Simulation summary

Within r2SCAN-D4//ωB97X-D3(BJ), the gas-phase oxidative addition of NH₃ to Rh(CH₂CHCH₂)(CO) to form RhH(CH₂CHCH₂)(NH₂)(CO) (remark: the same calculation in ωB97M-V missed its lab check on transition metals' reaction enthalpies) is found to have a reaction enthalpy at 298 K of -19.8 kJ/mol.

thallium monotelluride (space group No. 140) (DFT-r2SCAN optimised crystal structure) was studied in r2SCAN (remark: without dispersion, so weakly bound layers or chains may lie too far apart), where its mean Fermi velocity equals 5.48 ×10⁵ m/s.

Within transition-state theory on rev-vdW-DF2//r2SCAN+rVV10, the reaction RuCpEt(CO)2 → C9H9O2Ru* + H* (by C-H scission; RuCpEt(CO)2 = dicarbonyl(cyclopentadienyl)(ethyl)ruthenium) on clean (001) surface of C54-TiSi₂ (cell footprint 1.57 nm², gas pressure set to 10 Pa) (remark: this method missed its lab check on sticking probabilities; assumes that the H is carried off; includes a rearrangement of the surface; the adsorbed molecule has a nearly broken bond; the product is barely a minimum; the slab has a lower form; with estimated vibrations) is found to have a log10 of the net rate per site in s⁻¹, ignoring competing reactions (150 °C) of 4.1, a log10 of the net rate per site in s⁻¹, ignoring competing reactions (250 °C) of 4.2, a log10 of the net rate per site in s⁻¹, ignoring competing reactions (350 °C) of 4.1 and a log10 of the net rate per site in s⁻¹, ignoring competing reactions (450 °C) of 4.1.

Within r2SCAN+rVV10, a Ga dangling bond (backed by three N) near the interface of Al2O3 on Al0.25Ga0.75N(0001) (0.9 Å into the Al0.25Ga0.75N from interface 1, the Ga face, (0001), of Al0.25Ga0.75N against Al2O3, total charge 0, reaction: Ga-H + H2O → Ga-OH + H2) (remark: one path at one site in one model; not checked against measurements) is found to have an energy of the initial state relative to the neutral passivated site alone and H2O in the gas of 0.16 eV and an energy of the transition state relative to the neutral passivated site alone and H2O in the gas of 0.93 eV.

ceric oxide (space group No. 225) (fluorite phase, (111)[112̄] shear deformation with the remaining strain components free to relax) was studied in PBEsol, where its true shear stress (at 1.4% shear strain) equals 1.27 GPa, its true shear stress (at 3.5% shear strain) equals 3.10 GPa, its true shear stress (at 7% shear strain) equals 5.99 GPa, its true shear stress (at 10.5% shear strain) equals 8.60 GPa, its true shear stress (at 14% shear strain) equals 10.9 GPa and its true shear stress (at 17.5% shear strain) equals 12.9 GPa.

A Hf atom (bonded to 6 O at 2.02 to 2.32 Å and 1 Hf at 3.73 Å; 2.1 Å from the defect's centre; 1.4 Å into the monoclinic HfO2 from the interface) at an O vacancy (charge 0; 1.8 Å into the monoclinic HfO2 from the interface) in a stack of monoclinic HfO₂(001) slab supported on non-crystalline SiO₂ was studied in PBEsol ΔSCF on HSE06 geometries (remark: atoms' shifts narrowly missed their lab check; one small model of the interface; the frozen core made Hf's shifts 21% too large in test molecules), where its core-level Hf 4f binding-energy shift (relative to the same atom without the defect) equals -0.49 eV, its initial-state part of the Hf 4f shift (relative to the same atom without the defect) equals -0.01 eV and its final-state (screening) part of the Hf 4f shift (relative to the same atom without the defect) equals -0.48 eV.

A N substitutional on O in zincite (zinc monoxide) (charge 0, spin 1/2, about Cs symmetry, nucleus: Zn with 3 O at 1.96 to 1.98 Å and 1 N at 2.01 Å, 2.01 Å from the atom with the most spin) was studied in HSE06 (remark: its structure isn't quite that of the measured centre), where its quadrupole coupling eQVzz/h of ⁶⁷Zn equals -10.2 MHz, its field-gradient asymmetry η equals 0.53, its net spin on the atom (in its Voronoi cell) equals 0.045 electrons, its net s spin on the atom (in its PAW sphere) equals 0.001 electrons, its net p spin on the atom (in its PAW sphere) equals 0.019 electrons and its net d spin on the atom (in its PAW sphere) equals 0.028 electrons.

Within r2SCAN, a Ga atom (bonded to 5 O; 3.60 Å from the defect) at interstitial H (charge -1; as a hydroxyl; nearest metals Ga at 2.6 Å, In at 2.6 Å, In at 2.6 Å, In at 2.7 Å and In at 3.2 Å) in amorphous In-Ga oxide (In:Ga = 1:1) (remark: such values missed their lab check; a learned potential made the glass; it may ionize in a larger cell; metals trap two of the electrons, and in HSE06 such forms are almost never as stable as charge +1) is found to have a quadrupole coupling C_Q of ⁷¹Ga of -20.9 MHz and a field-gradient asymmetry η of 0.61.

dicopper antimonide (space group No. 129) (DFT-r2SCAN optimised crystal structure) was studied in HSE06 + Boltzmann transport with a constant relaxation time (remark: the same calculation in r2SCAN missed its lab check on Hall coefficients for a constant mean free path), where its ordinary weak-field Hall coefficient at 295 K (negative if electron-like) (field along a) equals 1.04 ×10⁻¹⁰ m³/C, its ordinary weak-field Hall coefficient at 295 K (negative if electron-like) (field along c) equals 1.28 ×10⁻¹⁰ m³/C and its ordinary weak-field Hall coefficient at 295 K (negative if electron-like) (averaged over directions) equals 1.12 ×10⁻¹⁰ m³/C.

Ni2CuSb (space group Fm-3m) (r2SCAN structure) was studied in r2SCAN + SOC (remark: the lattice has imaginary phonons at 295 K in one or more functionals), where its mean Fermi velocity equals 6.88 ×10⁵ m/s.

Within HSE06 on r2SCAN geometries, an O atom (bonded to 1 In, 1 Ga and 1 Zn; 3.43 Å from the defect) at interstitial H (charge -1; as H on metal; nearest metals Ga at 1.6 Å, In at 2.4 Å, Zn at 2.9 Å, Ga at 2.9 Å and Ga at 3.0 Å) in amorphous 1:3:6 indium-gallium-zinc oxide (remark: such values missed their lab check; a learned potential made the glass; usually not the lowest form at this charge) is found to have a quadrupole coupling C_Q of ¹⁷O of 5.90 MHz.

Within r2SCAN+rVV10, the etch step CH3F(g) → CH3 (on 1 O) + F (on 1 Ti) (CH3F breaking its C-F bond) on pristine anatase TiO₂(101) (lateral cell area of 1.16 nm²) is found to have a F-C distance at the transition state (a bond that the reaction breaks) of 1.94 Å and a lower bound on the transition state's imaginary frequency of 613 cm-1.

Within HSE06 (relaxed in HSE06), N on O's site in amorphous Ga2O3 (at an O site originally bonded to Ga at 1.90 Å, Ga at 1.90 Å, Ga at 1.98 Å) (remark: a learned potential made the glass; not checked against measurements, and a related check on crystals missed; one site in one model) is found to have a transition level below conduction band (+1/0) of 2.29 eV, a transition level below conduction band (0/-1) of 1.68 eV, a transition level above valence band (+1/-1) of 1.72 eV, a transition level above valence band (+1/0) of 1.42 eV and a transition level above valence band (0/-1) of 2.02 eV.

Within r2SCAN+rVV10, SiMe3(NMe2) adsorbed on Si(100)-(2×1), with one NH2 and one H on each dimer, and every NH2 on the same side of the row (molecular adsorption, coverage 0.85 nm⁻²) is found to have a net Bader charge on the adsorbate of 0.00 e and a vacuum level shift on adsorption of -0.05 eV.

Within unimolecular rate theory on PBE0-D3(BJ), gaseous cyclo[CH(CH2CH3)CH2CH2CH2CH2CH2] (10 Pa in 100 Pa of N2) (remark: the same calculation in ωB97M-V missed its lab check on main-group rates; faster routes may be missing) is found to have a log10 of an upper bound on the total one-step unimolecular decomposition rate in s⁻¹ (100 °C) of -27.9, a log10 of an upper bound on the total one-step unimolecular decomposition rate in s⁻¹ (200 °C) of -17.6, a log10 of an upper bound on the total one-step unimolecular decomposition rate in s⁻¹ (300 °C) of -10.9, a log10 of an upper bound on the total one-step unimolecular decomposition rate in s⁻¹ (400 °C) of -6.2 and a temperature at which an upper bound on the total one-step unimolecular decomposition rate reaches 0.01 s⁻¹ of 525 °C.

Within PBEsol, polar orthorhombic (Pca21) Hf₀.₅Zr₀.₅O₂ (+2% biaxially strained (111) film, disorder represented by a single Hf₁₆Zr₁₆O₆₄ SQS, concerted polarization flip via Pbcm as the oxygens pass between cations from one side of their plane to the other) (remark: the same calculation in r2SCAN+rVV10 missed its lab check; real films switch at far lower fields) is found to have an intrinsic coercive field from the path's steepest slope (forward) of 16.5 MV/cm and an intrinsic coercive field from the path's steepest slope (backward) of 16.6 MV/cm.